DFT results

At the LAK level, Sc₃AlO₆ (R-3) (remark: doubtful) shows a hole mass (harmonic mean over directions) of 2.819 m_e.